FePtNi2 (space group Pmm2) by PW91 -> net spin moment 1.2 μB per atom
Ba3Mn2O8 (space group R-3m), +1.5% uniaxial strain along [0001], other dimensions held by GGA-PBEsol -> net spin moment 0.3 μB per atom
Mn2FePtNi4 (space group Pmm2), +1.5% isotropic strain within the (010) plane by GGA-PBEsol -> net spin moment 1.3 μB per atom
rhenium hexachloride (ReCl6) (space group R-3), uniaxial strain ∥ [0001]: -2% by LDA -> net spin moment 0.0 μB per atom
NiCoAl (space group F-43m), -2.25% isotropic strain within the (001) plane by GGA-PBEsol -> net spin moment 0.4 μB per atom
Mg4FeAlO7 (space group P63/mmc) by PBE+U -> net spin moment 0.4 μB per atom
AgCo (space group R-3m), in the unit cell of RhCo by GGA-PBE -> net spin moment 0.8 μB per atom
Fe4CuNi2 (space group R-3m) by AM05 -> net spin moment 1.7 μB per atom
Fe5Pt3Ni2 (space group P4/mmm), under an applied pressure of 5 GPa by GGA-PBE -> net spin moment 1.6 μB per atom
NbReS4 (space group P-6m2) by r2SCAN+rVV10 -> net spin moment 0.1 μB per atom
K2NiF4-type La2NiO4 by r²SCAN -> net spin moment 0.2 μB per atom
Na5CrF8 (space group R-3m) by PBE+U -> net spin moment 0.2 μB per atom
TbTe2 (space group P4/nmm), +2.25% equibiaxial strain in (001), other strain components zero by GGA-PBEsol -> net spin moment 2.0 μB per atom
MnFeNi6 (space group P4/mmm), +3.6% biaxial strain in the (110) plane by GGA-PBE -> net spin moment 1.3 μB per atom
NiFeSe2 (space group P-4m2) by rev-vdW-DF2 (remark: not the ground state) -> net spin moment 0.4 μB per atom
FeMoPBi (space group P3m1), [0001]–[1-100] shear strain: +3.38% by GGA-PBEsol -> net spin moment 0.3 μB per atom
PtPdVSi (space group Pmc21) by GGA-PBE -> net spin moment 0.3 μB per atom
IrCoAl2 (space group P4/mmm) by GGA-PBE -> net spin moment 0.1 μB per atom
KFe2Hg9 (space group P6/mmm) by GGA-PBE -> net spin moment 0.5 μB per atom
Ti3Cr2N5 (space group C2/m), +0.8% isotropic strain within the (010) plane by rVV10 -> net spin moment 0.4 μB per atom
SrPtCoAs2 (space group P21/c) by GGA-PBE -> net spin moment 0.0 μB per atom
Fe2CoCu (space group Cmcm) by GGA-PBEsol -> net spin moment 1.7 μB per atom
CrF2 (space group P21/c), +1.5% uniaxial strain along [100] by GGA-PBEsol -> net spin moment 1.3 μB per atom
BaMnCoAs2 (space group I-4m2) by GGA-PBE (remark: doubtful) -> net spin moment 0.4 μB per atom